DFT results

bare amorphous InGaZnO4, surface Ga atom (bonded to 4 O, and to O of the adsorbate; 1.9 Å below the adsorbate-free surface's top heavy atom) beside intact adsorbed Si(OEt)4, coverage 0.86 per nm² / HSE06 ΔSCF on r2SCAN+rVV10 geometries (remark: its lab check passed, but had no case like this; one small patch, and a learned potential made the glass; at best metastable, as a reacted form is lower) / Ga 2p3/2 CLS relative to the substrate component 0.29 eV